Calculated properties

| formula | symmetry | case | theory | remark | result |
|---|---|---|---|---|---|
| low-density a-InGaZnO4 model with ρ = 5.53 g·cm⁻³ | - | O atom (neighbours Ga at 1.83 Å (which has 4 O), Ga at 1.87 Å (3 O), Zn at 1.90 Å (4 O); 3.48 Å from the defect) at an O vacancy (charge 0; the missing O was bonded to 3 In and 1 Ga; nearest metals In at 1.5 Å, Ga at 1.8 Å, In at 2.6 Å, In at 2.7 Å and Ga at 3.2 Å) | LAK ΔSCF on r2SCAN geometries | not checked against measurements; a learned potential made the glass; includes a lasting rearrangement of the glass | XPS chemical shift ΔE_b of the O 1s level relative to its mean in the defect-free film 0.00 eV |
| Ru(0001) bearing 4.0 terrace O per nm² | - | etch step *RuO + *O → RuO2(g) (the Ru is an adatom, and takes O from the terrace), 1.01 nm² cell | r2SCAN+rVV10 | a structure isn't fully relaxed; its electronic state is in doubt; the open-shell product is less sure | ZPVE correction to the reaction energy to the isolated products -0.05 eV |
| a-Si3N4 with an areal density of 4.3 per nm² for NH2 and 4.3 per nm² for NH | - | tricarbonyl(trimethylenemethane)ruthenium adsorbed, 1.16 nm² cell, gas at 10 Pa | transition-state theory on ωB97M-V//r2SCAN+rVV10 | not checked against measurements; one patch of a glass that a learned potential made; the slab has a lower form | log10(equilibrium coverage) of the molecularly adsorbed species at 250 °C, as a fraction of sites and with reactions neglected -7.0 |
| complexation equilibrium [Mn(H2O)6]²⁺ + Cl⁻ ⇌ [MnCl(H2O)5]⁺ + H2O in water | - | - | PBE0-D3(BJ)/SMD//B3LYP-D4 with 12 explicit outer waters | the same calculation in ωB97M-V/SMD missed its lab check; the method's mean absolute error on like measurements is 2.2 log units | binding constant expressed as log10 K at 25 °C -0.3 |
| cyclo[CCHCHCHCH]* → cyclo[CCCHCHCH]* + H* on the Si-terminated (10-12) surface of NbSi2 | - | - | optB88-vdW//rev-vdW-DF2 | the same calculation in rev-vdW-DF2 missed its lab check; the surface itself rearranges | reaction barrier measured from the adsorbed reactant 1.08 eV |
| NiSi(010) (Pnma, b < a and b < c) with 3.5 Br atoms per nm² adsorbed on the clean surface | - | reaction Br(g) → Br(surface), 1.13 nm² cell | rev-vdW-DF2//r2SCAN+rVV10 | not checked against measurements; a rebuilt layer, which a real surface needn't reach; the starting surface has a lower form | mean ΔE_rxn from zero up to this coverage -3.10 eV |
| bare Mo(110) slab | - | reaction RuCpEt(CO)2 → C9H9O2Ru* + H* (by C-H scission; RuCpEt(CO)2 = dicarbonyl(cyclopentadienyl)(ethyl)ruthenium), 1.12 nm² cell | r2SCAN+rVV10 | this method missed its lab check on barriers | barrier height measured from the adsorbed state 0.16 eV; E_TS relative to the separated reactants -4.14 eV |
| surface reaction CH2CCH2* → CH2CCH* + H* on the Si-terminated MnP-type RhSi(011) surface (axes b < a < c) | - | - | rev-vdW-DF2 | not checked against measurements | reaction energy at infinite separation of the adsorbed species 0.39 eV |
| fully Cl-covered Si(111) (one terminal Cl per top Si) | - | Al atom (in C2H6Al; bonded to 2 C, and to Cl of the surface) of reacted AlMe3 (split into C2H6AlCl (with Cl from the slab, with no bond to the surface) and CH3 (on Si)), coverage 0.87 per nm² | HSE06 ΔSCF on r2SCAN+rVV10 geometries | not checked against measurements; other products may be lower | Al 2p3/2 binding energy shift relative to Al bonded to 3 C in gas-phase trimethylaluminum -0.03 eV |
| W2N (ditungsten nitride) | I41/amd | Ti substituting for W | r²SCAN | - | net Bader charge of titanium 1.45 e; local magnetic moment on Ti 0.0 Bohr magnetons; V_rel -0.1 Å³; shortest Ti-N interatomic distance 2.08 Å |
| alpha-quartz silicon(IV) oxide | - | complex of H in an interstitial position and a vacancy on the Si sublattice, charge 0, spin 1/2, about C1 symmetry, nucleus: O with 1 O at 1.33 Å and 1 Si at 1.71 Å, part of the defect, 1.33 Å from the atom with the most spin | DD-PBE0 on HSE06 geometries | - | Fermi contact hyperfine coupling a_iso of ¹⁷O -33.5 MHz; anisotropic ¹⁷O hyperfine coupling constant b (A∥ = a + 2b) -45.7 MHz; ¹⁷O quadrupolar coupling constant C_Q -13.5 MHz; ∫(ρ↑ − ρ↓) dV over the atom's Voronoi cell 0.226 electrons |
| gas-phase dissociation disilazane → SiH3NHSiH2 + H | - | - | CCSD(T)//ωB97X-D3(BJ) | not checked against measurements | bond strength (BDE, 0 K) 3.88 eV |
| the third intermediate in the aqueous cleavage of the Ge-O bond of Ge(OH)F2-OGe(OH)3 (a cluster model of GeO2) by OH⁻ | - | 3 further explicit waters, etchant at 1 mol/L, associative path; at this point: adduct | ωB97M-V/SMD//B3LYP-D4 | - | WBI of the Ge–O bond to the leaving group 0.70; q_IAO(central Ge) 1.79 e; intrinsic atomic orbital (IAO) charge of the departing oxygen -0.95 e |
| amorphous In-Ga oxide (In:Ga = 1:5) | - | O atom (neighbours Ga at 1.84 Å (which has 4 O), Ga at 1.86 Å (4 O), In at 2.39 Å (4 O); 4.26 Å from the defect) at an O vacancy holding one H (charge 0; as H on metal; the missing O was bonded to 3 Ga; nearest metals Ga at 1.8 Å, Ga at 1.8 Å, Ga at 2.4 Å, Ga at 3.4 Å and Ga at 3.5 Å) | r²SCAN | not checked against measurements; a learned potential made the glass; this form is never the stable one in HSE06 | contact hyperfine parameter for O-17 -94.0 MHz; oxygen-17 principal hyperfine parameter A of smallest magnitude -84.0 MHz; intermediate-magnitude principal component of the oxygen-17 hyperfine interaction -84.0 MHz; ¹⁷O hyperfine coupling A_zz (largest-magnitude principal value) -114 MHz |
| Si–N bond rupture upon H3PO4 attack on the silicon nitride model compound Si(NH2)3-NHSi(OH)3 in aqueous media | - | 3 further explicit waters, etchant at 1 mol/L, an alternative to the lowest path found, associative path | LC-ωPBE-D3(BJ)/SMD//B3LYP-D4 | this method missed its lab check; ωB97M-V's Si-N barriers are far below those from measured etch rates | Gibbs energy of activation at 25 °C taken as the largest increase from the reactants or any preceding minimum 50.0 kJ mol⁻¹ |
| Mg3Sn | P63/mmc | r2SCAN structure | HSE06 | - | ballistic conductance per unit area across the (0001) plane 0.728 ×10¹⁵ S/m²; ballistic conductance per unit area across the (10-10) plane 0.617 ×10¹⁵ S/m²; ballistic conductance per unit area across the (11-20) plane 0.626 ×10¹⁵ S/m²; ballistic conductance per unit area across the (10-11) plane 0.686 ×10¹⁵ S/m² |